Computed values

HSE06 run on La5AgZn4 [P4/mmm], (110) surface, 7.9 Å film finished: calculated band gap = 0.00 eV
vdW-DF3-opt1 run on Ni5AlSe2 [#139] finished: average volume per atom = 14.2 Å3/atom
r²SCAN+rVV10 run on Sr4PbSe5(1 0 0) slab [#87], thickness t = 19.6 Å finished: valence band maximum below the vacuum level = 4.46 eV
HSE06 run on Ta5W [Cmmm], neutral W vacancy, 24-atom cell, Ta-rich (remark: doubtful: it includes the strain energy of another functional's geometry) finished: defect formation energy = 3.25 eV